Computed values

Task: estimate the r²SCAN result for CsNb3S6 (P1).
Answer: maximum local magnetic moment 0.20 Bohr magnetons, spontaneous magnetization 0.00 T and absolute spin polarisation at the Fermi level 5 %

Q: What does HSE give for Hg2SCN (#2)?
A: The computed smallest valence-to-conduction band separation at the same k-point is 1.61 eV.

Q: What does r2SCAN+rVV10 give for NaLi2AlF6 (R-3)?
A: The low-frequency dielectric constant is 7.

Task: estimate the r2SCAN+rVV10 result for CaAs2O6 (#162).
Answer: enthalpy of formation -2.0 eV/atom

Task: estimate the r²SCAN result for Na2Pb2O3 (C2/m).
Answer: maximum eigenvalue of the hole effective-mass tensor 4.35 m_e, VB1–VB2 splitting at the VBM 0.32 eV, minimum energy separation to the next conduction band for states near the CBM 0.47 eV, minimum energy spacing between the highest and second-highest valence bands near the band edge 0.04 eV, absolute CBM offset between spin channels 0.00 eV and splitting between the spin-up and spin-down valence band maxima 0.00 eV

Q: What does G0W0 with spin-orbit coupling give for Sr2OsH6 (#225)?
A: The computed band-gap energy is 4.0 eV.

Q: What does vdW-DF3-opt2 give for BaCa5I6F6 (#25)?
A: The shear modulus is 16.8 GPa and the modulus of elasticity in tension is 41.6 GPa.

Q: What does PBEsol, harmonic give for Li2RhP2 (#127)?
A: The lowest zone-centre optic phonon wavenumber calculated with PBEsol (negative when imaginary) is 134 cm^-1, the GGA-PBEsol frequency of the top Gamma-point phonon excluding the LO shift is 486 cm^-1, the min ωph(q) over cell-doubling q (PBEsol, < 0 if imaginary) is 65 cm^-1, the PBEsol minimum phonon frequency ω_min (negative if imaginary, otherwise set to 0) is 0 cm^-1, the PBEsol highest phonon frequency ω_max is 502 cm^-1 and the average phonon frequency (PBEsol) is 281 cm^-1.

Q: What does r2SCAN+rVV10 give for cubic antiperovskite K3AuO?
A: The pressure derivative of the average refractive index (dn/dP) is 17.22 10⁻³ per GPa, the maximum stress-optic coefficient is 64.97 per TPa, the highest AO figure of merit for longitudinal acoustic waves is 53.63 10⁻¹⁵ s³/kg and the max. Brillouin FOM (n⁷p²/ρv) is 26.0 10⁻⁹ m² s/kg.

Task: estimate the r2SCAN+rVV10 result for Ag2TeBr6 (#12).
Answer: total magnetic moment per atom 0.0 μ_B/atom

Task: estimate the HSE result for AgSn3SbTe5 (#160).
Answer: computed band-gap energy 0.2 eV

Task: estimate the r²SCAN result for YNi5H (#156).
Answer: maximum local magnetic moment 0.37 Bohr magnetons, spontaneous magnetization 0.18 T, absolute spin polarisation at the Fermi level 60 % and energetic preference for ferromagnetism over the lowest-lying alternative ordering 16 meV per magnetic atom

Q: What does HSE06 with spin-orbit coupling give for half-Heusler ScPtSb?
A: The HSE06 band gap including spin–orbit coupling is 0.79 eV, the E_inv (HSE06, negative for inverted bands) is 1.21 eV and the topologically nontrivial band gap calculated with HSE06 is 0.00 eV.

Q: What does r²SCAN give for ZrGe (#62)?
A: The density ρ is 7.23 g/cm³, the E_hull (compound itself excluded from the hull) is -27 meV atom⁻¹, the cohesive energy per atom is 5.66 eV/atom and the total density of states (TDOS) at EF is 0.17 per eV per atom.

Q: What does r²SCAN give for RuTeSe (#198)?
A: The total magnetic moment per atom is 0.0 μ_B/atom.

Q: What does r²SCAN give for CsBi2F7 (#35)?
A: The enthalpy of formation is -2.7 eV/atom.